amorphous InGaZnO$_4$ (a-InGaZnO$_4$), Zn atom (neighbours O at 1.86, 1.88 and 1.91 Å; nearest metal Zn at 2.74 Å; 2.52 Å from the defect) at an O vacancy (charge +2; the missing O was bonded to 1 In, 1 Ga and 2 Zn; nearest metals Zn at 1.9 Å, Ga at 2.1 Å, Zn at 2.5 Å, In at 3.0 Å and Ga at 3.1 Å); HSE06 ΔSCF on r2SCAN geometries (remark: not checked against measurements; a learned potential made the glass; without the cell's charged background, about 0.2 eV higher per unit of positive charge); Zn 2p core-level binding energy shift relative to the Zn average in the defect-free film 1.25 eV
gas-phase dissociative electron attachment e⁻ + Y(OMe) → Y + OCH3⁻; B2GP-PLYP-D3(BJ)//ωB97X-D3(BJ) (remark: not checked against measurements; an atom's spin-orbit lowering may be too small); E$_{th}$ (thermochemical, 0 K) 3.77 eV
gaseous dmp, name: 3-dimethylaminopropyl radical; ωB97M-V//ωB97X-D3(BJ); positive-ion energy change on relaxing from the neutral's geometry (ion undergoes rearrangement) -3.19 eV
the C54 TiSi2(001) / one sheet of graphene / C54 TiSi2(001) junction, listed from the bottom up, matched at 1:4:1 surface cells, strained by up to 1.8%, each crystal's close-packed rows turned from the last one's by 29° then 29°, with a the shortest axis and c the longest, taking the sheet's zigzag rows; LAK + Landauer transport (remark: the same calculation in r2SCAN missed its lab check on sharp joins of pure metals; an idealized interface); RA product 8.47 fΩ m²; 1 − T̄ (T̄ = mean electron transmission probability) 81.5 %; Landauer G/A 0.09632 ×10¹⁵ S/m²
clean (110) surface of tungsten, reaction Mo(CO)6 → Mo(CO)5* + CO* at a full inhibitor layer of CF3COOH (bound by CF3COOH → C2OF3* + O* + ½ H2; 3.4 per nm²), lateral cell area 1.48 nm², under 10 Pa of gas; transition-state theory on rev-vdW-DF2//r2SCAN+rVV10 (remark: not checked against measurements; a higher saddle may lie on the way; the inhibitors move aside, over an unknown barrier; the product can fall back, so it assumes a further step that takes 1 s; with estimated vibrations); log10 of the net rate per site in s⁻¹ at 150 °C, for this reaction in the absence of competing ones -13.1; log10 of the net rate per site in s⁻¹ at 250 °C, for this reaction in the absence of competing ones -13.6; log10 of the net rate per site in s⁻¹ at 350 °C, for this reaction in the absence of competing ones -13.9
Al8Mo3 in C2/m, 0.2 at.% excess Al, cell with β = 101°; RPBE + transition-state theory with r2SCAN vibrations (remark: the same calculation in r2SCAN missed its lab check on diffusion in compounds; a lower path may exist); E$_a$(D$_f$.u., ∥ b, 300 °C) for net transport of whole formula units, non-tracer 3.72 eV; log10 of the mass-transport (not tracer) diffusion coefficient of whole formula units in cm²/s at 100 °C along the b axis -51.9; log10 of the mass-transport (not tracer) diffusion coefficient of whole formula units in cm²/s at 300 °C along the b axis -34.4; log10 of the mass-transport (not tracer) diffusion coefficient of whole formula units in cm²/s at 400 °C along the b axis -29.5
4H-SiC in P63mc, Re on Si's site, on the hexagonal site of Si, net spin 1 μB at charge 0 and 0 μB at charge -1; HISS (remark: such values missed their lab check); emission linewidth at 0 K for hole capture by the -1 charge state 0.33 eV
elementary step CH$_4$* + * → CH$_3$* + H* on Ir(111); optB88-vdW//rev-vdW-DF2 (remark: the same calculation in rev-vdW-DF2 missed its lab check); activation barrier relative to the adsorbed reactant 0.69 eV; transition-state energy relative to the gas-phase reactant 0.51 eV
Te-alloyed polar Pca2₁ Hf$_{0.5}$Zr$_{0.5}$O$_2$ with Te on 12.5% of cation sites, stress-free, one Hf$_{14}$Zr$_{14}$Te$_4$O$_{64}$ SQS, monodomain, 1 = long axis, 3 = polarization direction with fluorite as the nonpolar reference; LDA (remark: not checked against measurements; functionals disagree widely); piezoelectric modulus e$_{33}$ -1.03 C m⁻²
Al(CH$_2$CHCH$_2$)(C$_2$H$_5$)/RhAl(110) with mixed Al/Rh termination; rev-vdW-DF2 (remark: a bond is so stretched that an adsorbate may be little more than its pieces); closest Al(ads)–Rh(surf) contact 2.35 Å; shortest adsorbate-surface Al-Al bond length 2.89 Å; closest C(ads)–Rh(surf) contact 2.23 Å; Al–C bond length in the adsorbate 1.97 Å; largest C-C bond length inside the adsorbate 1.54 Å
aqueous oxidation of the Si-H bond of Si(OSiH3)3-H (a cluster model of silicon's native oxide) by peracetic acid, reactants plus 3 explicit H2O, etchant conc. 1 M, multistep oxidative route; LC-ωPBE-D3(BJ)/SMD//B3LYP-D4 (remark: this method missed its lab check); maximum Gibbs energy rise from the reactants or any minimum to a later transition state at 25 °C 126.7 kJ/mol; log₁₀(k$_{TST}$/s⁻¹) per bond (25 °C, [etchant] = 1 M) -9.4
amorphous Al$_2$O$_3$ with 7.2 OH per 100 Å² of surface, reaction O-H* + IMe → O* and (IMe·H)* (IMe = 1,3-dimethylimidazol-2-ylidene), lateral cell area 1.11 nm², under 10 Pa of gas; transition-state theory on optB88-vdW//r2SCAN+rVV10 (remark: r2SCAN+rVV10 missed its lab check on sticking probabilities; no saddle was found; one patch of a glass that a learned potential made; the product can fall back, so it assumes a further step that takes 1 s; the slab has a lower form); log10 of the net rate per site in s⁻¹ at 150 °C, for this reaction in the absence of competing ones -0.5; log10 of the net rate per site in s⁻¹ at 250 °C, for this reaction in the absence of competing ones -0.4; log10 of the net rate per site in s⁻¹ at 350 °C, for this reaction in the absence of competing ones -0.4; log10 of the net rate per site in s⁻¹ at 450 °C, for this reaction in the absence of competing ones -1.3